First-principles data

Task: estimate the PBEsol result for K2AlInTe4 in I-42m.
Answer: crystal density 4.688 g/cm³, mean distance to the closest neighbouring atom 2.905 Å, cell length a 8.534 Å, c lattice constant 7.105 Å, mean bond length at the Al site for 4-fold coordination 2.664 Å and mean bond length at the In site for 4-fold coordination 2.814 Å

As measured, bulk MgTe (β, wurtzite, P63mc) has a band gap of 3.49 eV (direct).
Task: estimate the HSE06@PBE result for a wurtzite magnesium telluride(10-10) slab (thickness t = 4.0 Å).
Answer: calculated E$_{gap}$ 3.6 eV

Q: What does PBEsol give for a ZnNiCaP$_2$(100) slab in I-4m2 (thickness t = 3.9 Å)?
A: The WF is 4.4 eV.

Q: What does PBEsol give for the (110) surface of NiCuAl2 in P4/mmm (8.2 Å film)?
A: The mean distance to the closest neighbouring atom is 2.460 Å, the distance between the top and bottom atomic planes of the slab is 6.310 Å and the minimum atomic pair distance r$_{min}$ is 2.383 Å.

Q: What does PBEsol give for the V$_{Ti}$ (q = 0) defect in titanium in Fm-3m (36 atoms/cell)?
A: The avg. 1NN radial relaxation around the defect (+ outward, − inward) is 0.019 Å and the maximum change in position of a host atom is 0.045 Å.

Task: estimate the LDA result for Sn8Sb4BrCl3 in R-3m.
Answer: V/N 28 A^3/atom

Task: estimate the WC result for Al$_2$YLaO$_6$ in R32.
Answer: calculated E$_{gap}$ 4.5 eV

Task: estimate the HSE06 result for the N$_{O}$ defect in niobium oxytrichloride in P-42$_1$m (N doping level: 25%).
Answer: total spin magnetic moment of the cell 1 μ_B and largest atomic spin magnetic moment 0.737 μ_B

Q: What does r2SCAN give for Si substituting for N (next to 1 Ga, 2 Mg and 1 Sn) in MgScGaSnN4 in Pm (under +3.6% of biaxial strain in the (100) plane (on the ordered crystal's own axes), 1 in 16) (remark: doubtful: it includes the strain energy of another functional's geometry)?
A: The substitution energy is 4.3 eV.

Task: estimate the rSCAN result for the V$_{Zr}$ (q = 0) defect in ordered Zr$_{0.75}$Ti$_{0.25}$C in Pm-3m (32 atoms/cell).
Answer: DOS within ~0.4 eV of E$_F$ 0.249 states/eV per atom

Q: What does rSCAN give for a (0001) film of SiO2 (about 7 Å thick, with Se for the outermost O)?
A: The calculated smallest valence-to-conduction band gap at the same k-point is 2.798 eV.

Task: estimate the PBEsol result for ordered Mg$_{0.5}$Cd$_{0.5}$S in P4/mmm.
Answer: formation energy -1.0 eV atom⁻¹

Q: What does PBE+D3(BJ) give for a freestanding sheet of CdI2-type platinum diselenide (4-layer-thick film) (remark: doubtful)?
A: The DOS within ~0.2 eV of E$_F$ is 0.192 states/eV per atom.

Task: estimate the PET-OMat-S (machine-learned potential) result for ordered CaSi$_{0.25}$Ge$_{1.75}$ in R3m.
Answer: formation energy -0.5 eV atom⁻¹

Task: estimate the r2SCAN+rVV10 result for the (110) surface of Heusler MnNi2Sb in Fm-3m (8.4 Å film).
Answer: total magnetic moment per atom 1.1 Bohr magnetons per atom

Q: What does PBE give for the (11-20) surface of SrCeO3 in P3m1 (5.8 Å film)?
A: The surface energy is 0.8 J/m2.

Q: What does PET-OMAD-S (machine-learned potential) give for W substituting for Sc (site 2 of 2) in Sc6CdIn in P-6m2 (1 in 18)?
A: The substitution energy is 1.2 eV.

Q: What does MACE-MPA-0+D3(BJ) (machine-learned potential) give for an ordered Ga$_{0.2}$Al$_{0.8}$Sb(010) slab in Imm2 (thickness t = 10.9 Å)?
A: The surface energy is 0.7 J/m2.

Q: What does PBE give for In$_2$GeSiO$_7$ in Cm?
A: The crystal density is 5.168 g/cm³, the mean distance to the closest neighbouring atom is 1.775 Å, the cell length a is 6.721 Å, the cell length b is 8.863 Å, the c lattice constant is 4.889 Å and the β (conventional cell) is 102.5 deg.

Task: estimate the r2SCAN+rVV10 result for a B31 nickel monosilicide(110) slab (thickness t = 8.4 Å).
Answer: DOS within ~0.2 eV of E$_F$ 0.352 states/eV per atom

Task: estimate the PBE result for TiVSi4 in P2/c.
Answer: DOS within ~0.4 eV of E$_F$ 0.388 states/eV per atom

Task: estimate the MACE-MPA-0 (machine-learned potential) result for ordered InP$_{0.5}$Sb$_{0.5}$ in R-3m.
Answer: V/N 25 A^3/atom

Q: What does PBE+D3(BJ) give for the V$_{Se}$ (q = 0) defect in ordered GaSe$_{0.5}$S$_{0.5}$ in P6$_3$mc (-1.5% biaxial (0001) strain, 32-atom supercell, elemental reference states)?
A: The formation energy is 2.4 eV.

Q: What does LDA give for a neutral Si vacancy in willemite-II Si3N4 in I-43d (28-atom cell, Si-rich) (remark: doubtful: it includes the strain energy of another functional's geometry)?
A: The formation energy is 11.3 eV.